DFT results

compound  space group  system  functional  remark  result
Ca5La3Ni2Ti4N12  Amm2  -  r²SCAN  the magnetic order is undecided  maximum magnetic moment on an individual atom 0.55 Bohr magnetons; saturation magnetization 0.03 T; spin polarization ratio at the Fermi energy (absolute value) 79 %; lowest energy among non-FM spin configurations, referenced to FM 0.0 meV per magnetic atom
CsRb3Au4  Pmm2  -  HSE06  -  calculated energy band gap 0.22 eV
Sr6BiFe(BO3)6  R-3  -  r2SCAN+U  -  E_f -2.88 eV per atom
orthorhombic AgZn2GaS4 (silver zinc gallium sulfide)  Pmn2_1, #31  -  r2SCAN+rVV10  -  ρ_calc 4.47 g/cm^3; signed distance to the hull of all other phases (positive above) 8 meV atom⁻¹; cohesive energy of the solid 3.52 eV per atom
monoclinic CsCuFe2Se4 (cesium copper iron selenide)  P2, #3  -  r²SCAN  -  calculated smallest direct band-gap energy E_g,dir 1.06 eV
hexagonal Li4Tl2BiSb (lithium thallium bismuth antimonide)  P6_3/mmc, #194  -  r2SCAN+rVV10  -  modulus of rigidity (G) 22 GPa; elastic modulus (E) 55 GPa
orthorhombic ZrTiO3 (zirconium titanium oxide)  Ibca, #73  -  r2SCAN+U  -  V/N 12.4 Å^3/atom
monoclinic InTiO3 (indium titanium oxide)  P2_1/c, #14  -  r2SCAN+U  -  V/N 14.0 Å^3/atom
HgCdO2  R-3m  -  AFQMC on cohesion (with the RPA's size correction)  -  E_coh (AFQMC) 2.64 eV per atom; relative correlation contribution to the cohesive energy 66 %
MnGaSi  Fdd2  no spin  r²SCAN  -  V/N 12.1 Å^3/atom
CuScO3  R3c  -  r2SCAN+U  -  maximum magnetic moment on an individual atom 0.89 Bohr magnetons; saturation magnetization 0.00 T; lowest energy among non-FM spin configurations, referenced to FM -146 meV per magnetic atom
hexagonal CaH2 (calcium hydride)  P-62m, #189  -  r²SCAN  -  magnetization M 0.00 Bohr magnetons per atom
monoclinic SnGe5Si  C2, #5  -  r²SCAN  -  magnetization M 0.00 Bohr magnetons per atom
MnRuGa6  Cmmm  -  r²SCAN  -  modulus of rigidity (G) 67 GPa; elastic modulus (E) 166 GPa
monoclinic Pb2ZrO5 (lead zirconium oxide)  P2_1, #4  -  r2SCAN+rVV10  -  magnetization M 0.00 Bohr magnetons per atom
tetragonal B2SeS2  I-4, #82  -  r2SCAN+rVV10  -  V/N 19.6 Å^3/atom